DFT results

Crystal	Space group	Case	Functional	Remark	Result	measured
CrVZrN3	P3m1, No. 156	+1.5% biaxial strain in the (0001) plane, other dimensions held	r²SCAN	-	net moment 0.75 μB/atom	-
α-cristobalite GeO2	P41212	-2.4% uniaxial strain along [110], other dimensions held	HSE06	-	mean electron mass 0.44 m_e	-
antiperovskite Sr3GeO	Pnma, No. 62	+1.5% biaxial strain in the (001) plane, other dimensions held	r²SCAN	-	mean distance to the nearest neighbour 2.715 Å; shortest distance from O to its first shell of neighbours 2.587 Å; longest distance from O to its first shell of neighbours 2.608 Å	-
SrZrO3	R-3, No. 148	-	r²SCAN	-	elastic constant C33 159.3 GPa; elastic constant C44 48.97 GPa; Poisson's ratio (Hill average) 0.317; longitudinal speed of sound in a polycrystal 6.239 km/s; transverse speed of sound in a polycrystal 3.232 km/s; elastic Debye temperature 436.4 K	SrZrO3 (Pnma): Poisson's ratio = 0.25
Ti3Re8Al	P3m1, No. 156	+3% biaxial strain in the (0001) plane, other dimensions held	PBEsol	-	calculated band gap 0.00 eV	-
Fe2CoPtNi2	P4mm, No. 99	-	PET-OMat-S (machine-learned potential)	-	lowest optical phonon at the zone centre (negative if imaginary) 75.82 cm⁻¹	-
Zr3Se	Cmcm, No. 63	-	PBEsol	-	energy of formation -0.78 eV/atom	-
VRh	Cmmm, No. 65	-0.75% uniaxial strain along [010]	LDA	-	density of states within about 0.2 eV of the Fermi level 0.824 states/eV per atom; mean Fermi velocity 2.643 10⁵ m/s	-
CoMgIn3	Pm-3m, No. 221	-	HSE06	doubtful: it includes the strain energy of another functional's geometry	energy of formation 0.18 eV/atom	-
IrNi5	P-62m, No. 189	+1.5% biaxial strain in the (0001) plane, other dimensions held	rMS-RPBEl	-	calculated band gap 0.00 eV	-
Ni3Al5	C2/m, No. 12	-	optPBE-vdW	-	volume 13.5 Å³/atom	-
Hg5ZnSe3Te3	P3m1, No. 156	-	Stillinger-Weber (force field)	-	bulk modulus 49 GPa	-
BeCu2GeS4	I-4, No. 82	-1% biaxial strain in the (001) plane	r²SCAN	-	onset of strong absorption (10 per μm) 2.019 eV; reflectance at 589 nm 33.72 %; refractive index at 589 nm 3.594; extinction coefficient at 589 nm 0.766; refractive index at 193 nm 2.302; extinction coefficient at 193 nm 1.334	-
Ru13Sn3	Pm-3m, No. 221	-	r²SCAN	doubtful	volume 15.4 Å³/atom	-
La4SeS3O4	Cm	-	PET-MAD-S 1.6 (machine-learned potential)	-	volume 19.8 Å³/atom	-
Hf4Zr2FeAs2	Amm2, No. 38	-3% uniaxial strain along [010]	PBEsol	-	volume 18.2 Å³/atom	-